At the PBEsol level, Hg substituting for In in YScInAl [P4mm] (1 in 8) shows a ΔE<sub>sub</sub> of -0.13 eV.
At the r²SCAN+D3(BJ) level, substitutional germanium on the oxygen site in rock-salt BaO [Fm-3m, cubic] (1 out of 27) shows a ΔE<sub>sub</sub> of 8.07 eV.
At the optB88-vdW level, substitutional lead on the tin site (site 1 of 2) in SnSiGe<sub>2</sub> [Pmc2<sub>1</sub>, orthorhombic] (1 out of 8) (remark: doubtful: it includes the strain energy of another functional's geometry) shows a ΔE<sub>sub</sub> of 0.49 eV.
According to r2SCAN, substitutional chromium on the aluminum site in MoSi2-type Au<sub>2</sub>Al (1 out of 9) has a ΔE<sub>sub</sub> of 0.59 eV.
At the PBEsol level, Sb substituting for Mg in Mg2SiO4 [Fd-3m] (1 in 16) shows a ΔE<sub>sub</sub> of 7.42 eV.
At the r²SCAN+rVV10 level, Ni substituting for Al in delafossite CuAlO2 [R-3m] (1 in 7) shows a ΔE<sub>sub</sub> of 5.32 eV.
According to PBEsol, substitutional gold on the molybdenum site in MoB [C2/c, monoclinic] (1 out of 14) has a ΔE<sub>sub</sub> of 3.52 eV.
According to PBEsol, substitutional aluminum on the mercury site in CuHgF<sub>5</sub> [C2/m, monoclinic] (1 out of 4) has a ΔE<sub>sub</sub> of -8.27 eV.
At the mBEEF level, Ag substituting for Pt in MgPt2Ga [P4/mmm] (1 in 16) (remark: doubtful: it includes the strain energy of another functional's geometry) shows a ΔE<sub>sub</sub> of 1.70 eV.
According to optB88-vdW, Sb substituting for Si (site 2 of 4) in Sn2Si2Ge3 [Cm] (1 in 12) (remark: doubtful: it includes the strain energy of another functional's geometry) has a ΔE<sub>sub</sub> of 0.41 eV.
According to PET-OMat-S (machine-learned potential), Sb substituting for Au in Au3Cu [Pm-3m] (1 in 24) has a ΔE<sub>sub</sub> of 0.45 eV.
According to r2SCAN, substitutional calcium on the strontium site (9-fold site) in Sr<sub>3</sub>Cu<sub>2</sub>O<sub>7</sub> [I4/mmm, tetragonal] (1 out of 12) has a ΔE<sub>sub</sub> of 0.03 eV.
According to PBEsol, substitutional tin on the platinum site in L12 VPt<sub>3</sub> (1 out of 24) has a ΔE<sub>sub</sub> of 0.57 eV.
According to optB86b-vdW, Cd substituting for Zn in Mg6IrZn [I4/mmm] (1 in 9) (remark: doubtful: it includes the strain energy of another functional's geometry) has a ΔE<sub>sub</sub> of 0.14 eV.
According to MS-PBEl, P substituting for S (site 1 of 2) in In3Ga3S2Te4 [Cm] (1 in 6) (remark: doubtful: it includes the strain energy of another functional's geometry) has a ΔE<sub>sub</sub> of 1.76 eV.
At the PBEsol level, N substituting for O in Ba2ZrRuO6 [I4/mmm] (1 in 18) (remark: doubtful) shows a ΔE<sub>sub</sub> of 3.56 eV.